formula & system & functional & remark & change in surface-normal dipole per cell at the TS vs. the pre-reaction surface (outward positive) [e Å] & net charge on the reacting O atom at the transition state from Hirshfeld population analysis [e] & net charge on the reacting N atom at the transition state from Hirshfeld population analysis [e] \\
\hline
Si(100)-(2×1):H with one H per dimer atom & etch step (*Si)2(*SiH)Si(OH) + H2O(g) + NH3(g) → (*Si)(*SiH)Si(OH)2 + *SiH + NH3(g) (H2O breaking the Si-Si back bond, with NH3 as the proton's relay), A$_{cell}$ = 1.18 nm² & r2SCAN+rVV10 & the saddle covers only a later part of the step & 0.31 & -0.28 & -0.14 \\